Within rev-vdW-DF2//r²SCAN+rVV10, (2,4-dimethylpentadienyl)(ethylcyclopentadienyl)ruthenium adsorbed on a full inhibitor layer of 3-hexyne (bound by hexyne → C6H9* + ½ H2; 2.7 per nm²) on bare copper(111) (1.48 nm² surface unit cell) (remark: not checked against measurements) is found to have a molecular adsorption energy (negative if bound) of -0.57 eV.
Mo(CO)6 adsorbed on pristine TiN(100) (1.16 nm² surface unit cell) was studied in r²SCAN+rVV10 (remark: not checked against measurements), where its molecular adsorption energy (negative if bound) equals -1.66 eV.
Tetrakis(ethylmethylamido)hafnium adsorbed on Mo(110), with half a layer of O in threefold hollows (2×1) (1.12 nm² cell) was studied in optB88-vdW//r²SCAN+rVV10 (remark: not checked against measurements; crowded by its periodic images), where its molecular adsorption energy (negative if bound) equals -2.68 eV.
Tetrakis(dimethylamido)hafnium adsorbed on a full inhibitor layer of butanoic acid (bound by nPrCOOH + OH* → C4H7O2* + H2O; 5.0 per nm²), less one molecule per cell, on amorphous HfO2 surface with an OH density of 6.7 nm⁻² (1.19 nm² surface unit cell) was studied in r²SCAN+rVV10 (remark: not checked against measurements; one patch of a glass that a learned potential made), where its molecular adsorption energy (negative if bound) equals -0.86 eV.
MoO2Cl2 adsorbed on a full inhibitor layer of butylsilane (bound by SiH3(nBu) + H* → SiC4H11* + H2; 2.7 per nm²) on amorphous Al2O3 with 7.2 OH per nm² (1.11 nm² cell) was studied in optB88-vdW//r²SCAN+rVV10 (remark: not checked against measurements; one patch of a glass that a learned potential made; the slab has a lower form), where its molecular adsorption energy (negative if bound) equals -0.82 eV.
H2 adsorbed on methylated amorphous SiO2 (a model of SiOCH), with 2.8 Si-CH3 and 1.4 OH per nm², carrying the product of O-H* + Mo(MeCp)(CO)2(NO) → O-Mo(CO)2(NO)* + MeCpH (1.45 nm² surface unit cell) was studied in rev-vdW-DF2//r²SCAN+rVV10 (remark: not checked against measurements; one patch of a glass that a learned potential made; the slab may have a lower form), where its molecular adsorption energy (negative if bound) equals -0.01 eV.
Within rev-vdW-DF2//r²SCAN+rVV10, tetrakis(dimethylamido)hafnium adsorbed on a full inhibitor layer of diethyl disulfide (bound by Et2S2 → 2 C2H5S*; 2.5 per nm²), less one molecule per cell, on bare ruthenium(0001) (1.57 nm² surface unit cell) (remark: not checked against measurements) is found to have a molecular adsorption energy (negative if bound) of -0.86 eV.
Tricarbonyl(trimethylenemethane)ruthenium adsorbed on a full inhibitor layer of aniline (bound by aniline → C6H6N* + ½ H2; 2.7 per nm²) on bare tungsten(110) (1.48 nm² surface unit cell) was studied in r²SCAN+rVV10 (remark: not checked against measurements), where its molecular adsorption energy (negative if bound) equals -0.72 eV.
Within optB88-vdW//r²SCAN+rVV10, tricarbonyl(trimethylenemethane)ruthenium adsorbed on a full inhibitor layer of aniline (bound by aniline + OH* → C6H6N* + H2O; 3.6 per nm²), less one molecule per cell, on wurtzite-type CoO(0001) surface with a bridging OH coverage of 5.7 nm⁻² (model of the native oxide of Co) (1.40 nm² surface unit cell) (remark: not checked against measurements; this method nearly closes the oxide's gap) is found to have a molecular adsorption energy (negative if bound) of -0.80 eV.